Relaxed structures from a DFT study of Zn on Al's site at the Al core of the 30° Shockley partial in AlP (F-43m)

They can include metastable forms and reference structures, such as a clean host or a free molecule. Learned potentials proposed many of the starting structures, and made any amorphous part.

The defect in the perfect supercell (Al287P288Zn, charge +1, net moment 1.6 μB), relaxed in r2SCAN:
576
Lattice="20.1282 -18.9771 0 20.1282 18.9771 0 0 0 15.4947" pbc="T T T"
P 20.128 -16.603 0
Al 22.365 -15.814 0
P 15.656 -13.439 0
P 22.363 -13.442 0.001
Al 24.599 -12.654 0.001
Al 17.893 -12.65 0.001
P 11.182 -10.278 -0.001
P 17.892 -10.277 0.001
P 24.598 -10.282 0.003
Al 13.419 -9.488 0
Al 20.13 -9.488 0.002
Al 26.835 -9.49 0.001
P 13.419 -7.115 0
P 20.129 -7.115 0.002
P 26.833 -7.119 0.009
Al 8.944 -6.326 -0.001
Al 15.656 -6.325 0.001
Al 22.367 -6.325 0.003
P 8.944 -3.954 -0.001
P 15.655 -3.952 0.001
P 22.367 -3.953 0.003
P 29.082 -3.96 0.005
Al 11.181 -3.164 0
Al 17.892 -3.162 0.001
Al 24.605 -3.164 0.002
P 4.471 -0.791 -0.001
P 11.181 -0.791 0
P 17.892 -0.79 0
P 24.603 -0.792 0.002
P 31.312 -0.787 0.006
P 38.021 -0.786 -0.001
Al 0.001 0.003 -0.002
Al 6.707 -0.002 -0.001
Al 13.417 0 0
Al 20.129 0.001 0.001
Al 26.84 -0.002 0.001
Al 33.548 0.002 -0.002
P 6.707 2.37 0
P 13.417 2.373 -0.001
P 20.127 2.373 -0.001
P 26.838 2.371 0.001
P 33.548 2.376 0
Al 8.943 3.16 0
Al 22.364 3.164 -0.001
Al 29.074 3.162 0
Al 35.785 3.166 -0.001
P 8.942 5.531 0.001
P 29.074 5.535 -0.001
Al 31.311 6.326 0
P 13.408 11.868 0.015
Al 19.011 -15.812 1.936
P 19.009 -13.44 1.937
P 25.717 -13.444 1.938
Al 21.246 -12.651 1.938
Al 14.538 -12.65 1.937
P 14.537 -10.277 1.937
P 21.245 -10.279 1.939
P 27.953 -10.281 1.939
Al 10.063 -9.489 1.936
Al 16.774 -9.488 1.938
Al 23.482 -9.489 1.939
Al 30.19 -9.487 1.935
P 10.063 -7.116 1.935
P 16.774 -7.115 1.938
P 23.481 -7.117 1.942
P 30.19 -7.116 1.944
Al 12.3 -6.326 1.937
Al 19.011 -6.325 1.939
Al 25.718 -6.326 1.942
Al 32.432 -6.329 1.932
P 5.589 -3.954 1.935
P 12.3 -3.953 1.936
P 19.011 -3.953 1.939
P 25.723 -3.954 1.941
P 32.428 -3.953 1.942
Al 7.826 -3.164 1.936
Al 14.536 -3.163 1.937
Al 21.248 -3.162 1.939
Al 27.962 -3.167 1.936
Al 34.662 -3.162 1.933
P 1.117 -0.788 1.935
P 7.826 -0.792 1.936
P 14.536 -0.79 1.937
P 21.247 -0.79 1.938
P 27.958 -0.793 1.94
P 34.666 -0.788 1.936
Al 3.354 0.001 1.936
Al 10.062 -0.002 1.937
Al 16.773 0.001 1.936
Al 23.484 0 1.938
Al 30.193 0.001 1.94
Al 36.902 0.003 1.935
P 3.353 2.372 1.937
P 10.062 2.37 1.937
P 16.772 2.374 1.935
P 23.483 2.372 1.937
P 30.193 2.375 1.939
P 36.902 2.375 1.936
Al 5.59 3.161 1.937
Al 12.297 3.161 1.936
Al 19.009 3.164 1.935
Al 25.72 3.162 1.937
Al 32.43 3.164 1.937
P 12.296 5.535 1.936
P 19.007 5.537 1.932
P 25.719 5.534 1.936
P 32.429 5.537 1.937
Al 7.825 6.324 1.937
Al 14.53 6.327 1.93
Al 21.244 6.327 1.934
Al 27.955 6.325 1.936
P 14.53 8.701 1.932
P 21.243 8.699 1.932
P 27.955 8.698 1.935
Al 16.765 9.494 1.927
Al 23.48 9.49 1.933
P 16.768 11.866 1.93
P 23.48 11.861 1.932
Al 19.006 12.658 1.928
Al 25.717 12.652 1.934
P 19.007 15.028 1.933
Al 21.245 15.818 1.933
P 20.128 -16.603 3.873
Al 22.364 -15.814 3.873
P 15.655 -13.44 3.874
P 22.364 -13.442 3.874
Al 17.892 -12.65 3.874
Al 24.6 -12.653 3.875
P 11.182 -10.278 3.873
P 17.892 -10.278 3.875
P 24.6 -10.281 3.876
Al 13.419 -9.488 3.874
Al 20.129 -9.488 3.876
Al 26.836 -9.49 3.875
P 13.419 -7.115 3.874
P 20.128 -7.116 3.877
P 26.837 -7.118 3.879
Al 8.944 -6.326 3.872
Al 15.656 -6.325 3.875
Al 22.365 -6.325 3.878
Al 29.074 -6.327 3.877
P 8.944 -3.954 3.872
P 15.655 -3.952 3.874
P 22.367 -3.953 3.877
P 29.075 -3.954 3.879
P 35.782 -3.95 3.872
Al 4.471 -3.162 3.871
Al 11.181 -3.164 3.873
Al 17.893 -3.162 3.875
Al 24.604 -3.163 3.876
Al 31.312 -3.163 3.875
P 4.471 -0.791 3.873
P 11.181 -0.791 3.873
P 17.892 -0.79 3.874
P 24.602 -0.791 3.877
P 31.312 -0.789 3.877
P 38.02 -0.787 3.872
Al 0 0.003 3.872
Al 6.708 -0.001 3.873
Al 13.417 -0.001 3.873
Al 20.129 0.001 3.874
Al 26.839 -0.002 3.875
Al 33.548 0.002 3.873
P 6.707 2.371 3.874
P 13.416 2.372 3.873
P 20.127 2.373 3.872
P 26.838 2.371 3.875
P 33.548 2.374 3.873
Al 8.943 3.161 3.874
Al 15.652 3.163 3.87
Al 22.364 3.163 3.873
Al 29.074 3.163 3.875
Al 35.784 3.165 3.873
P 8.943 5.533 3.874
P 15.652 5.537 3.869
P 22.363 5.535 3.871
P 29.074 5.536 3.874
Al 11.178 6.325 3.873
Al 17.888 6.328 3.868
Al 24.6 6.326 3.872
Al 31.311 6.326 3.873
P 11.179 8.697 3.874
P 17.887 8.701 3.867
P 24.599 8.698 3.87
Al 13.414 9.491 3.868
Al 20.125 9.492 3.867
Al 26.836 9.488 3.871
P 13.417 11.862 3.882
P 20.124 11.863 3.867
P 26.836 11.861 3.871
Al 15.651 12.656 3.867
Al 22.362 12.654 3.868
P 22.362 15.025 3.871
Al 17.891 15.818 3.871
Al 19.01 -15.812 5.81
P 19.01 -13.44 5.811
P 25.718 -13.443 5.811
Al 21.246 -12.651 5.811
Al 14.538 -12.65 5.81
P 14.537 -10.277 5.811
P 21.246 -10.279 5.812
P 27.955 -10.281 5.812
Al 10.063 -9.489 5.809
Al 16.774 -9.487 5.811
Al 23.483 -9.49 5.812
P 10.063 -7.116 5.809
P 16.774 -7.115 5.812
P 23.484 -7.117 5.815
P 30.191 -7.117 5.816
Al 12.3 -6.326 5.81
Al 19.011 -6.324 5.813
Al 25.721 -6.327 5.815
Al 32.425 -6.323 5.81
P 5.589 -3.953 5.808
P 12.3 -3.953 5.81
P 19.011 -3.952 5.813
P 25.722 -3.955 5.816
P 32.429 -3.951 5.815
Al 7.826 -3.163 5.809
Al 14.536 -3.163 5.811
Al 21.248 -3.162 5.813
Al 27.959 -3.165 5.815
Al 34.665 -3.16 5.81
P 1.117 -0.789 5.809
P 7.826 -0.792 5.81
P 14.536 -0.79 5.81
P 21.247 -0.79 5.812
P 27.958 -0.792 5.815
P 34.666 -0.788 5.81
Al 3.354 0.001 5.809
Al 10.062 -0.001 5.81
Al 16.772 0 5.81
Al 23.484 0 5.813
Al 30.194 -0.001 5.813
Al 36.902 0.003 5.809
P 3.354 2.373 5.81
P 10.062 2.371 5.81
P 16.772 2.373 5.808
P 23.483 2.372 5.811
P 30.193 2.372 5.812
P 36.902 2.375 5.81
Al 5.59 3.162 5.81
Al 12.298 3.162 5.81
Al 19.009 3.164 5.808
Al 25.719 3.162 5.811
Al 32.43 3.164 5.81
P 12.298 5.534 5.81
P 19.007 5.537 5.806
P 25.718 5.534 5.81
P 32.429 5.537 5.81
Al 7.826 6.324 5.811
Al 14.533 6.325 5.806
Al 21.244 6.327 5.807
Al 27.955 6.325 5.81
P 14.535 8.697 5.806
P 21.243 8.699 5.805
P 27.954 8.698 5.809
Al 10.062 9.488 5.811
Al 16.77 9.492 5.804
Al 23.481 9.49 5.806
P 16.774 11.863 5.804
P 23.48 11.861 5.806
Al 19.009 12.656 5.804
Al 25.718 12.652 5.807
P 19.009 15.027 5.808
Al 21.245 15.818 5.808
P 20.128 -16.603 7.747
Al 22.364 -15.814 7.747
P 15.655 -13.439 7.747
P 22.364 -13.442 7.748
Al 24.6 -12.653 7.748
Al 17.893 -12.65 7.747
P 11.182 -10.278 7.747
P 17.892 -10.277 7.748
P 24.601 -10.28 7.749
Al 13.419 -9.488 7.747
Al 20.129 -9.488 7.749
Al 26.837 -9.491 7.749
P 13.418 -7.115 7.747
Al 8.944 -6.326 7.746
Al 15.655 -6.325 7.748
P 8.944 -3.954 7.746
P 15.655 -3.952 7.748
P 35.784 -3.951 7.746
Al 4.471 -3.161 7.745
Al 11.181 -3.164 7.747
Al 17.892 -3.162 7.749
P 4.472 -0.79 7.746
P 11.181 -0.791 7.747
P 17.891 -0.789 7.748
P 38.02 -0.788 7.746
Al 0 0.003 7.746
Al 6.708 0 7.747
Al 13.417 -0.001 7.747
Al 20.128 0.001 7.748
Al 33.549 0.002 7.747
P 6.708 2.371 7.747
P 13.417 2.372 7.747
P 20.127 2.374 7.747
P 26.838 2.371 7.749
P 33.548 2.375 7.747
Al 8.944 3.162 7.747
Al 15.653 3.162 7.745
Al 22.364 3.164 7.747
Al 29.074 3.162 7.748
Al 35.785 3.165 7.747
P 8.944 5.534 7.748
P 15.653 5.534 7.744
P 22.362 5.536 7.745
P 29.074 5.535 7.747
Al 11.179 6.325 7.747
Al 17.888 6.328 7.743
Al 24.599 6.326 7.746
Al 31.311 6.326 7.746
P 11.181 8.697 7.748
P 17.889 8.7 7.742
P 24.598 8.698 7.745
Al 13.416 9.49 7.743
Al 20.125 9.492 7.742
Al 26.835 9.489 7.745
P 13.42 11.861 7.738
P 20.128 11.863 7.741
P 26.835 11.861 7.745
Al 15.654 12.654 7.742
Al 22.364 12.654 7.743
P 22.363 15.025 7.745
Al 17.891 15.818 7.745
P 20.13 -7.115 7.75
P 26.84 -7.118 7.753
Al 22.367 -6.325 7.751
Al 29.078 -6.328 7.755
P 22.367 -3.953 7.751
P 29.078 -3.956 7.755
Al 24.605 -3.163 7.753
Al 31.315 -3.165 7.753
P 24.603 -0.791 7.751
P 31.313 -0.791 7.751
Al 26.84 -0.002 7.751
Al 19.011 -15.812 9.683
P 19.01 -13.44 9.684
P 25.718 -13.444 9.685
Al 21.247 -12.651 9.684
Al 14.538 -12.649 9.683
P 14.537 -10.277 9.684
P 21.246 -10.279 9.685
P 27.955 -10.281 9.686
Al 10.063 -9.489 9.683
Al 16.774 -9.487 9.685
Al 23.484 -9.489 9.686
P 10.062 -7.116 9.683
P 16.774 -7.114 9.685
P 23.485 -7.117 9.689
P 30.199 -7.117 9.691
Al 12.299 -6.326 9.684
Al 19.011 -6.324 9.686
Al 25.724 -6.326 9.689
Al 32.447 -6.337 9.689
P 5.589 -3.953 9.682
P 12.299 -3.953 9.684
P 19.011 -3.952 9.686
P 25.725 -3.955 9.691
P 32.433 -3.958 9.69
Al 7.826 -3.163 9.683
Al 14.536 -3.163 9.685
Al 21.248 -3.162 9.687
Al 27.965 -3.168 9.695
Al 34.666 -3.161 9.684
P 1.118 -0.788 9.682
P 7.826 -0.791 9.683
P 14.536 -0.79 9.684
P 21.247 -0.79 9.686
P 27.959 -0.794 9.69
P 34.667 -0.787 9.684
Al 3.354 0.001 9.683
Al 10.062 -0.001 9.684
Al 16.772 0.001 9.684
Al 23.484 0 9.687
Al 30.195 -0.002 9.687
Al 36.903 0.004 9.683
P 3.354 2.372 9.684
P 10.062 2.371 9.684
P 16.772 2.374 9.684
P 23.482 2.373 9.685
P 30.194 2.372 9.686
P 36.903 2.376 9.683
Al 5.59 3.162 9.684
Al 12.297 3.163 9.683
Al 19.008 3.165 9.683
Al 25.719 3.163 9.685
Al 32.43 3.164 9.683
P 12.297 5.535 9.684
P 19.007 5.538 9.682
P 25.718 5.535 9.683
P 32.429 5.538 9.684
Al 7.825 6.324 9.685
Al 14.533 6.326 9.68
Al 21.244 6.328 9.681
Al 27.955 6.325 9.683
P 14.534 8.695 9.679
P 21.242 8.7 9.681
P 27.954 8.698 9.683
Al 10.063 9.489 9.687
Al 16.766 9.495 9.678
Al 23.48 9.491 9.681
P 16.776 11.865 9.677
P 23.48 11.862 9.681
Al 19.009 12.656 9.678
Al 25.717 12.652 9.682
P 19.009 15.027 9.682
Al 21.245 15.818 9.681
P 20.128 -16.603 11.62
Al 22.365 -15.814 11.62
P 15.656 -13.438 11.62
P 22.363 -13.442 11.621
Al 24.6 -12.654 11.622
Al 17.893 -12.649 11.621
P 11.182 -10.278 11.62
P 17.892 -10.277 11.622
P 24.599 -10.281 11.623
Al 13.419 -9.488 11.621
Al 20.13 -9.488 11.622
Al 26.837 -9.491 11.623
P 13.418 -7.115 11.621
P 20.13 -7.115 11.623
P 26.842 -7.12 11.626
Al 8.944 -6.326 11.62
Al 15.655 -6.325 11.622
Al 22.367 -6.325 11.624
Al 29.093 -6.339 11.642
P 8.944 -3.954 11.62
P 15.655 -3.952 11.622
P 22.367 -3.953 11.624
P 29.086 -3.961 11.632
P 35.782 -3.951 11.621
Al 4.471 -3.162 11.619
Al 11.181 -3.163 11.621
Al 17.892 -3.162 11.622
Al 24.605 -3.164 11.626
Al 31.33 -3.176 11.64
P 4.471 -0.791 11.62
P 11.181 -0.79 11.621
P 17.892 -0.789 11.622
P 24.603 -0.791 11.624
P 31.315 -0.792 11.624
P 38.021 -0.787 11.619
Al 0.001 0.003 11.619
Al 6.708 -0.001 11.62
Al 13.417 0 11.621
Al 20.128 0.001 11.622
Al 26.84 -0.002 11.625
Al 33.55 0.003 11.621
P 6.707 2.37 11.621
P 13.417 2.374 11.621
P 20.127 2.374 11.62
P 26.838 2.371 11.622
P 33.549 2.377 11.62
Al 8.943 3.161 11.62
Al 15.652 3.165 11.62
Al 22.364 3.164 11.62
Al 29.075 3.162 11.622
Al 35.786 3.166 11.62
P 8.943 5.533 11.621
P 15.652 5.538 11.619
P 22.362 5.536 11.619
P 29.074 5.535 11.621
Al 11.177 6.329 11.62
Al 17.887 6.331 11.618
Al 24.599 6.327 11.619
Al 31.311 6.326 11.62
P 11.179 8.7 11.625
P 17.885 8.702 11.617
P 24.598 8.698 11.618
Al 13.411 9.514 11.609
Al 20.122 9.492 11.617
Al 26.835 9.489 11.619
P 13.414 11.867 11.621
P 20.124 11.864 11.617
P 26.835 11.861 11.619
Al 15.631 12.65 11.606
Al 22.361 12.654 11.618
P 22.362 15.025 11.618
Al 17.887 15.818 11.617
Zn 32.425 -6.33 13.543
Al 19.014 -15.81 13.557
P 19.011 -13.438 13.558
P 25.713 -13.448 13.559
Al 14.538 -12.65 13.558
Al 21.248 -12.65 13.558
P 14.537 -10.277 13.558
P 21.246 -10.278 13.559
P 27.945 -10.292 13.56
Al 10.063 -9.489 13.557
Al 16.774 -9.487 13.559
Al 23.484 -9.489 13.56
Al 30.176 -9.478 13.556
P 10.063 -7.116 13.557
P 16.774 -7.115 13.559
P 23.485 -7.117 13.561
P 30.194 -7.129 13.574
Al 12.3 -6.326 13.558
Al 19.011 -6.325 13.56
Al 25.725 -6.327 13.562
P 5.589 -3.954 13.556
P 12.3 -3.953 13.558
P 19.011 -3.953 13.559
P 25.724 -3.955 13.562
P 32.443 -3.95 13.571
Al 7.826 -3.163 13.557
Al 14.536 -3.163 13.559
Al 21.248 -3.162 13.56
Al 27.965 -3.169 13.564
Al 34.651 -3.152 13.552
P 1.116 -0.789 13.556
P 7.826 -0.791 13.557
P 14.536 -0.789 13.558
P 21.247 -0.79 13.559
P 27.96 -0.794 13.561
P 34.674 -0.776 13.558
Al 3.353 -0.001 13.557
Al 10.062 -0.001 13.557
Al 16.773 0.001 13.558
Al 23.485 0 13.559
Al 30.196 -0.004 13.56
Al 36.907 0.009 13.556
P 3.352 2.37 13.558
P 10.062 2.372 13.558
P 16.772 2.374 13.557
P 23.483 2.372 13.558
P 30.194 2.372 13.559
P 36.905 2.381 13.557
Al 5.588 3.159 13.558
Al 12.297 3.164 13.557
Al 19.008 3.165 13.556
Al 25.72 3.163 13.558
Al 32.43 3.163 13.557
P 12.297 5.537 13.557
P 19.007 5.537 13.555
P 25.718 5.535 13.557
P 32.429 5.537 13.557
Al 7.821 6.318 13.558
Al 14.531 6.335 13.553
Al 21.244 6.328 13.555
Al 27.955 6.326 13.557
P 14.526 8.707 13.552
P 21.243 8.7 13.554
P 27.954 8.698 13.556
Al 16.761 9.498 13.552
Al 23.479 9.49 13.555
P 16.762 11.868 13.55
P 23.48 11.861 13.554
Al 18.999 12.655 13.551
Al 25.717 12.652 13.556
P 19.006 15.027 13.555
Al 21.244 15.817 13.555
Al 29.081 -6.338 15.485
P 35.781 -3.947 15.491
Al 4.471 -3.162 15.493
Al 31.324 -3.169 15.483
Al 15.652 3.165 15.492
P 15.651 5.538 15.49
P 22.363 5.536 15.493
Al 11.176 6.327 15.493
Al 17.888 6.33 15.49
Al 24.6 6.326 15.493
P 11.175 8.698 15.493
P 17.886 8.702 15.488
P 24.599 8.698 15.492
Al 13.405 9.511 15.485
Al 20.123 9.492 15.49
Al 26.836 9.489 15.493
P 20.123 11.863 15.488
P 26.836 11.861 15.492
Al 15.629 12.657 15.482
Al 22.361 12.653 15.49
P 22.362 15.025 15.492
Al 17.888 15.82 15.49
